Computed values

Mo–ring bond cleavage in Mo(cyclo[CCHCHCHCHCH])(CO)₃* on Mo(110) to give adsorbed Mo(CO)₃ and adsorbed cyclo[CCHCHCHCHCH] by optB88-vdW//rev-vdW-DF2 (remark: the same calculation in rev-vdW-DF2 missed its lab check) → activation barrier from the adsorbed reactant 0.51 eV
MoOCl₂(ads) → MoCl₂(ads) + O(ads) on hexagonal MoSi₂(10-11) (Si termination) by rev-vdW-DF2 (remark: this method missed its lab check) → activation barrier from the adsorbed reactant 1.19 eV
CH₃C(CH)O* → CH₃CCH* + O* on N/Ti-terminated TiN(100) by r²SCAN+rVV10//rev-vdW-DF2 (remark: the same calculation in rev-vdW-DF2 missed its lab check) → activation barrier from the adsorbed reactant 1.69 eV
reaction Rh(MeCp)* → Rh* + (MeCp)* on Rh(111) by optB88-vdW//rev-vdW-DF2 (remark: the same calculation in rev-vdW-DF2 missed its lab check; DFT didn't follow the whole path) → activation barrier from the adsorbed reactant 1.02 eV
H loss from cyclo[C(CH₂CH₂)CHCHCHCHCH]* to the surface, giving cyclo[C(CHCH₂)CHCHCHCHCH]* + H*, on Ru(10-15) by RPBE//rev-vdW-DF2 → activation barrier from the adsorbed reactant 0.55 eV
reaction Mo((CH3)3CN)(N(CH3)2)* → Mo((CH3)3CN)* + N(CH3)2* on Mo/N-terminated β-Mo2N(001) by RPBE//rev-vdW-DF2 (remark: the program warned about an electronic state) → activation barrier from the adsorbed reactant 1.39 eV
NCCN* → 2 CN* on Ir(211) by optB88-vdW//rev-vdW-DF2 (remark: the same calculation in rev-vdW-DF2 missed its lab check) → activation barrier from the adsorbed reactant 0.52 eV
*Co(NO) → *Co + *NO on Co(0001) by RPBE//rev-vdW-DF2 (remark: a ligand is bound by another atom than usual) → activation barrier from the adsorbed reactant 0.09 eV
dissociation of adsorbed NiO(Me-amd) into adsorbed NiO and adsorbed Me-amd on Ni(111), Me-amd: N,N'-dimethylacetamidinate by r²SCAN+rVV10//rev-vdW-DF2 (remark: the same calculation in rev-vdW-DF2 missed its lab check) → activation barrier from the adsorbed reactant 0.69 eV
elementary step CH₃CH(CH₃)NC(CH₃)NC(CH₂)CH₂* + * → CH₃CH(CH₂)NC(CH₃)NC(CH₂)CH₂* + H* on Cu(111) by optB88-vdW//rev-vdW-DF2 (remark: the same calculation in rev-vdW-DF2 missed its lab check) → activation barrier from the adsorbed reactant 1.49 eV
I elimination from adsorbed cyclo[C(CH₂CH₃)(SiI₃)CHCHCHCH] to adsorbed cyclo[C(CH₂CH₃)(SiI₂)CHCHCHCH] plus adsorbed I on the Si-terminated CoSi₂(111) surface by optB88-vdW//rev-vdW-DF2 (remark: the same calculation in rev-vdW-DF2 missed its lab check) → activation barrier from the adsorbed reactant 0.47 eV, energy of the transition state relative to the gas-phase reactant -0.49 eV
reaction Ni(CH2CHCH2)(Cp)* → Ni(CH2CHCH2)* + (Cp)* on Ni/Si-terminated NiSi(111) precovered with 13.0 Si per nm², cell cross-section 1.16 nm^2 by optB88-vdW//rev-vdW-DF2 (remark: the same calculation in rev-vdW-DF2 missed its lab check on clean surfaces' barriers; DFT didn't follow the whole path) → activation barrier from the adsorbed reactant 0.72 eV, reverse activation barrier from the separately adsorbed products 2.82 eV, energy of the transition state relative to the gas-phase reactant -0.04 eV